First-principles data

At the r2SCAN level, niobium trialuminide [#139] (D022 lattice held at a constant hydrostatic pressure of 8 GPa and strained in tension along [001], other stresses relaxed, stress and strain counted from the state at pressure) (remark: past the first instability in r2SCAN) shows an enthalpy change ΔH at a tensile strain of 20% of 436.2 meV per atom, an enthalpy change ΔH at a tensile strain of 22.5% of 525.7 meV per atom, an enthalpy change ΔH at a tensile strain of 25% of 617.2 meV per atom, an enthalpy change ΔH at a tensile strain of 27.5% of 709.5 meV per atom, an enthalpy change ΔH at a tensile strain of 30% of 801.5 meV per atom and an enthalpy change ΔH at a tensile strain of 32.5% of 892.3 meV per atom.